When dissolved Ta in TiSi2 (Cmcm) (rich limits set by the pure elements or spontaneous vacancies, ignoring other compounds) is calculated with RPBE on r2SCAN geometries (remark: the same calculation in r2SCAN missed its lab check; this route is in doubt), the equilibrium activation energy Q for diffusion via Ti vacancies in the Ti-rich limit, measured from its lowest-energy site is 7.40 eV and the equilibrium activation energy Q for diffusion via Ti vacancies in the Si-rich limit, measured from its lowest-energy site is 5.98 eV.

We ran PBEsol on r2SCAN geometries on dissolved La in titanium nitride TiN (#225) (rich limits set by the pure elements or spontaneous vacancies, ignoring other compounds) (remark: the same calculation in r2SCAN missed its lab check) and found that its equilibrium activation energy Q for diffusion via Ti vacancies in the Ti-rich limit, measured from its lowest-energy site is 5.90 eV and its equilibrium activation energy Q for diffusion via Ti vacancies in the N-rich limit, measured from its lowest-energy site is 3.37 eV.